Simulation summary

At the r2SCAN+rVV10 level, InBF4 (F-43m) shows a density of 3.51 g/cm³, an energy above competing phases of 35 meV/atom and a cohesive energy of 4.79 eV/atom. At the r²SCAN level, Lu4B6O15 (R3) (remark: without LO-TO splitting) shows a top optical phonon of 1342 cm⁻¹.